Computed values

face-centered cubic Pd(110)/cubic GaN(110)
functional: r2SCAN+rVV10
shortest interfacial contact distance: 2.15 Å
interface dipole Δ: -0.06 eV

CuPd(110) in contact with Mo2N(101)
functional: r2SCAN+rVV10
separation work: 3.20 J/m²
W_adh (upper limit 2 × metal surface energy): 3.20 J/m²
contact angle (CA): 50 °
interfacial spacing d: 1.80 Å

tetragonal AlGaAs2(112) [zincblende (110)]/cubic Si(110), coincidence cell 3
functional: HSE06
remark: not checked against measurements
valence band offset ΔEv (positive if lower in Si): -0.16 eV
conduction band offset ΔEc (positive if lower in Si): 0.48 eV

monoclinic Hf2Te(001)/hexagonal TlInS2(10-10)
functional: r2SCAN+rVV10
remark: this method failed a lab check: work of separation
ideal work of separation (W_sep): 0.98 J/m²